Crystal; System; Method; Remark; Result
Mo(110), with half a layer of O in threefold hollows (2×1); "reaction Ru(tmm)(CO)3 → RuC6H6O2* + CO* (Ru(tmm)(CO)3 = tricarbonyl(trimethylenemethane)ruthenium) at a full inhibitor layer of (dimethylamino)trimethylsilane (bound by SiMe3(NMe2) → SiC3H9* + C2H6N*; 1.1 per nm²), less one molecule per cell,, 1.82 nm² cell, gas at 10 Pa"; transition-state theory on optB88-vdW//r2SCAN+rVV10; "not checked against measurements; from a constrained structure, not a true saddle; the product can fall back, so it assumes a further step that takes 1 s; with estimated vibrations"; "log10 of the site-normalized net reaction rate in s⁻¹ at 150 °C, with competing channels neglected -8.8; log10 of the site-normalized net reaction rate in s⁻¹ at 250 °C, with competing channels neglected -10.0; log10 of the site-normalized net reaction rate in s⁻¹ at 350 °C, with competing channels neglected -10.9"
amorphous HfO2 with 6.7 OH per nm²; "reaction O-[C3H9Si]* + Hf(OtBu)4 → O-Hf(OtBu)3* + [C3H9Si]OtBu (Hf(OtBu)4 = tetrakis(tert-butoxo)hafnium) at a full inhibitor layer of (dimethylamino)trimethylsilane (bound by SiMe3(NMe2) + H* → SiC3H9* + C2H7N; 2.5 per nm²), 1.19 nm² cell, gas at 10 Pa"; transition-state theory on optB88-vdW//r2SCAN+rVV10; "not checked against measurements; crowded by its periodic images; one patch of a glass that a learned potential made; with estimated vibrations"; "log10 of the site-normalized net reaction rate in s⁻¹ at 150 °C, with competing channels neglected -14.9; log10 of the site-normalized net reaction rate in s⁻¹ at 250 °C, with competing channels neglected -13.3; log10 of the site-normalized net reaction rate in s⁻¹ at 350 °C, with competing channels neglected -12.2"
bare W(110) surface; "reaction HfCp(OMe)3 → C8H13HfO3* + H* (by C-H scission; HfCp(OMe)3 = (cyclopentadienyl)trimethoxohafnium) at a full inhibitor layer of aniline (bound by aniline → C6H6N* + ½ H2; 2.7 per nm²), less one molecule per cell,, 1.48 nm² supercell, gas pressure 10 Pa"; transition-state theory on optB88-vdW//r2SCAN+rVV10; "not checked against measurements; from a constrained structure, not a true saddle; other bonds change too; with estimated vibrations"; "log10 of the site-normalized net reaction rate in s⁻¹ at 150 °C, with competing channels neglected 4.1; log10 of the site-normalized net reaction rate in s⁻¹ at 250 °C, with competing channels neglected 3.1; log10 of the site-normalized net reaction rate in s⁻¹ at 350 °C, with competing channels neglected 1.5"
amorphous SiO2 with 4.1 OH per 100 Å² of surface; "reaction O-H* + Cu(dmap)2 → O-Cu(dmap)* + Hdmap (Cu(dmap)2 = bis(1-dimethylamino-2-propoxo)copper) at a full inhibitor layer of (dimethylamino)trimethylsilane (bound by SiMe3(NMe2) + H* → SiC3H9* + C2H7N; 2.8 per nm²), 1.45 nm² supercell, gas pressure 10 Pa"; transition-state theory on HSE06-D3(BJ)//r2SCAN+rVV10; "not checked against measurements; crowded by its periodic images; one patch of a glass that a learned potential made; the slab has a lower form; with estimated vibrations"; "log10 of the site-normalized net reaction rate in s⁻¹ at 150 °C, with competing channels neglected -21.1; log10 of the site-normalized net reaction rate in s⁻¹ at 250 °C, with competing channels neglected -18.1; log10 of the site-normalized net reaction rate in s⁻¹ at 350 °C, with competing channels neglected -16.0"
TiN (100), bare; "reaction [C3H4F3S]* + Ru(EtCp)2 → EtCp* + [C3H4F3S]Ru(EtCp) (Ru(EtCp)2 = bis(ethylcyclopentadienyl)ruthenium) at a full inhibitor layer of CF3C2H4SH (bound by CF3C2H4SH → C3H4SF3* + ½ H2; 5.6 per nm²), less one molecule per cell,, 1.78 nm² supercell, gas pressure 10 Pa"; transition-state theory on r2SCAN+rVV10; "not checked against measurements; from a constrained structure, not a true saddle; the final products' energy is unknown; with estimated vibrations"; "log10 of the site-normalized net reaction rate in s⁻¹ at 150 °C, with competing channels neglected -63.3; log10 of the site-normalized net reaction rate in s⁻¹ at 250 °C, with competing channels neglected -51.4; log10 of the site-normalized net reaction rate in s⁻¹ at 350 °C, with competing channels neglected -43.3"
hydroxylated wurtzite ZnO(0001) (5.6 bridging OH/nm²); "reaction O-H* + HfCl4 → O-HfCl3* + HCl at a full inhibitor layer of butanethiol (bound by BuSH + OH* → C4H9S* + H2O; 5.5 per nm²), less one molecule per cell,, 1.44 nm² supercell, gas pressure 10 Pa"; transition-state theory on r2SCAN+rVV10; "not checked against measurements; from a constrained structure, not a true saddle; other bonds change too; the polar slab has an unscreened field; the top may be a constrained point on the way into the layer; with estimated vibrations"; "log10 of the site-normalized net reaction rate in s⁻¹ at 150 °C, with competing channels neglected 0.8; log10 of the site-normalized net reaction rate in s⁻¹ at 250 °C, with competing channels neglected 0.4; log10 of the site-normalized net reaction rate in s⁻¹ at 350 °C, with competing channels neglected 0.2"
bare Ru(0001) surface; "reaction C4H10N* + H2 → BuNH2 + H* at a full inhibitor layer of butylamine (bound by BuNH2 → C4H10N* + ½ H2; 2.5 per nm²), 1.57 nm² supercell, gas pressure 10 Pa"; transition-state theory on optB88-vdW//r2SCAN+rVV10; "r2SCAN+rVV10 missed its lab check on layers' densities and losses; a lower path may exist; the loss may only thin the layer"; "log10 of the site-normalized net reaction rate in s⁻¹ at 150 °C, with competing channels neglected -0.5; log10 of the site-normalized net reaction rate in s⁻¹ at 250 °C, with competing channels neglected 0.3; log10 of the site-normalized net reaction rate in s⁻¹ at 350 °C, with competing channels neglected 0.9; log10 of the site-normalized net reaction rate in s⁻¹ at 450 °C, with competing channels neglected 1.3"
bare Cu(111); "reaction Ru(dmpd)2 → C14H21Ru* + H* (by C-H scission; Ru(dmpd)2 = bis(2,4-dimethylpentadienyl)ruthenium) at a full inhibitor layer of aniline (bound by aniline → C6H6N* + ½ H2; 5.4 per nm²), less one molecule per cell,, 1.48 nm² cell, gas at 10 Pa"; transition-state theory on rev-vdW-DF2//r2SCAN+rVV10; "not checked against measurements; a product has no bond to the surface, and might desorb; with estimated vibrations"; "log10 of the site-normalized net reaction rate in s⁻¹ at 150 °C, with competing channels neglected -34.8; log10 of the site-normalized net reaction rate in s⁻¹ at 250 °C, with competing channels neglected -28.3; log10 of the site-normalized net reaction rate in s⁻¹ at 350 °C, with competing channels neglected -23.9"
amorphous WO3 slab with a surface OH density of 4.1 per nm², modeling the native oxide on tungsten; "reaction Ru(PhEt)(Et-chd) → C16H21Ru* + H* (by C-H scission; Ru(PhEt)(Et-chd) = (1-ethyl-1,4-cyclohexadiene)(ethylbenzene)ruthenium), 1.46 nm² supercell, gas pressure 10 Pa"; transition-state theory on optB88-vdW//r2SCAN+rVV10; "r2SCAN+rVV10 missed its lab check on sticking probabilities; a lower path may exist; an electron probably moves on adsorption; crowded by its periodic images; one patch of a glass that a learned potential made; the adsorbed molecule is an ion; the path runs on past a lower product; the path was followed in a higher electronic state; the product can fall back, so it assumes a further step that takes 1 s; with estimated vibrations"; "log10 of the site-normalized net reaction rate in s⁻¹ at 150 °C, with competing channels neglected -16.2; log10 of the site-normalized net reaction rate in s⁻¹ at 250 °C, with competing channels neglected -14.2; log10 of the site-normalized net reaction rate in s⁻¹ at 350 °C, with competing channels neglected -14.2; log10 of the site-normalized net reaction rate in s⁻¹ at 450 °C, with competing channels neglected -14.3"
Si(100)-(2×1), with one H on each dimer atom, carrying the product of Si-H* + Mo(NMe2)4 → Si-Mo(NMe2)3* + HNMe2; reaction Mo(NMe2)3* + H2 → MoH(NMe2)2* + HNMe2, 1.18 nm² cell, gas at 10 Pa; transition-state theory on optB88-vdW//r2SCAN+rVV10; "not checked against measurements; a lower path may exist; the precursor's own reaction is doubtful"; "log10 of the site-normalized net reaction rate in s⁻¹ at 150 °C, with competing channels neglected -8.7; log10 of the site-normalized net reaction rate in s⁻¹ at 250 °C, with competing channels neglected -6.5; log10 of the site-normalized net reaction rate in s⁻¹ at 350 °C, with competing channels neglected -5.0; log10 of the site-normalized net reaction rate in s⁻¹ at 450 °C, with competing channels neglected -3.9"
wz-CoO(0001) with 5.7 bridging OH nm⁻², as a model of the native oxide on cobalt; reaction O-H* + Mo(C6H6)2 → O-Mo(C6H6)(C6H6·H)*, 1.40 nm² supercell, gas pressure 10 Pa; transition-state theory on rev-vdW-DF2//r2SCAN+rVV10; "this method missed its lab check on sticking probabilities; a lower path may exist; a structure isn't fully relaxed; the product can fall back, so it assumes a further step that takes 1 s; this method nearly closes the oxide's gap; with estimated vibrations"; "log10 of the site-normalized net reaction rate in s⁻¹ at 150 °C, with competing channels neglected -12.1; log10 of the site-normalized net reaction rate in s⁻¹ at 250 °C, with competing channels neglected -12.2; log10 of the site-normalized net reaction rate in s⁻¹ at 350 °C, with competing channels neglected -12.3; log10 of the site-normalized net reaction rate in s⁻¹ at 450 °C, with competing channels neglected -12.4"
β-Si3N4(0001) with Si-H and NH surface densities of 6.0 and 6.0 nm⁻²; reaction Si-H* + HfCp(NMe2)3 → Si-Hf(C5H5)(NMe2)2* + HNMe2 (HfCp(NMe2)3 = (cyclopentadienyl)tris(dimethylamido)hafnium), 1.50 nm² supercell, gas pressure 10 Pa; transition-state theory on optB88-vdW//r2SCAN+rVV10; "r2SCAN+rVV10 missed its lab check on sticking probabilities; a lower path may exist; with estimated vibrations"; "log10 of the site-normalized net reaction rate in s⁻¹ at 150 °C, with competing channels neglected -19.3; log10 of the site-normalized net reaction rate in s⁻¹ at 250 °C, with competing channels neglected -16.7; log10 of the site-normalized net reaction rate in s⁻¹ at 350 °C, with competing channels neglected -14.9; log10 of the site-normalized net reaction rate in s⁻¹ at 450 °C, with competing channels neglected -13.6"
amorphous MoO3 with an OH density of 4.1 nm⁻², as a model of native Mo oxide; "reaction [C5H5N]* + Ru(tmm)(CO)3 → [C5H5N]Ru(tmm)(CO)2* + CO (Ru(tmm)(CO)3 = tricarbonyl(trimethylenemethane)ruthenium) at a full inhibitor layer of pyridine (bound by pyridine → C5H4N* + H*; 2.0 per nm²), less one molecule per cell,, 1.46 nm² supercell, gas pressure 10 Pa"; transition-state theory on r2SCAN+rVV10; "not checked against measurements; a structure isn't fully relaxed; from a constrained structure, not a true saddle; one patch of a glass that a learned potential made; with estimated vibrations"; "log10 of the site-normalized net reaction rate in s⁻¹ at 150 °C, with competing channels neglected -21.7; log10 of the site-normalized net reaction rate in s⁻¹ at 250 °C, with competing channels neglected -17.7; log10 of the site-normalized net reaction rate in s⁻¹ at 350 °C, with competing channels neglected -14.9"